{"compound": "4H-SiC", "system": "aluminum–aluminum complex (AlSi–AlSi), 4H polytype, charge 0, spin 1, on the quasi-cubic site of Si and the quasi-cubic site of Si, about Cs symmetry, nucleus: Si with 4 C at 1.86 to 1.89 Å, 3.57 Å from the atom with the most spin, mean of 2 alike", "method": "r2SCAN on HSE06 geometries", "remark": "the ground state is unsure; probably depends on the cell's size", "Voronoi atomic spin population ρ [electrons]": 0.001}
{"compound": "ferroelectric orthorhombic HfO2", "system": "zirconium–titanium complex (ZrHf–TiHf), charge +1, spin 1/2, about C1 symmetry, nucleus: Ti with 7 O at 1.88 to 2.27 Å, part of the defect, 2.15 Å from the atom with the most spin", "method": "DD-PBE0 on HSE06 geometries", "remark": "a lower, rearranged state exists; the electron may be partly the host's own", "Voronoi atomic spin population ρ [electrons]": -0.036}